First-principles data

| Compound | Case | Theory | Remark | BE(N 1s) relative to E$_{vac}$ of the surface prior to adsorption (single-line experimental calibration) [eV] | N 1s chemical shift referenced to the substrate's own N 1s line [eV] |
|---|---|---|---|---|---|
| NH$_{2}$/NH-terminated β-Si$_{3}$N$_{4}$(0001) with 6.0 NH$_{2}$ nm⁻² and 6.0 NH nm⁻² | N atom (in C7H13HfN2; bonded to 2 C and Hf; accepting an H bond from N) of the adsorbed product of the step N-Hf(C5H5)(NMe2)2* + NH3 → N-Hf(C5H5)(NH2)(NMe2)* + HNMe2 (earlier: HfCp(NMe2)3 binds at N-H and loses NMe2 as HNMe2), θ = 0.67 nm⁻² | HSE06 ΔSCF on r2SCAN+rVV10 geometries | its lab check passed, but had no case like this; the product may have lower forms | 401.84 | 1.41 |